Compound & Space group & Case & Theory & Mean distance to the nearest neighbour [Å] & Shortest distance from K to its first shell of neighbours [Å] & Longest distance from K to its first shell of neighbours [Å] \\
\hline
KMnS2 & C2/c & +1.6% uniaxial strain along [100], other dimensions held & GGA-PBE & 2.473 & 3.338 & 3.552 \\